Computed values

CH3Br adsorbed on the W(110) surface by rev-vdW-DF2 -> shortest Br–W bond length between adsorbate and surface 2.70 Å, longest intra-adsorbate C-H bond length 1.10 Å, C-Br bond length of the adsorbed species 2.07 Å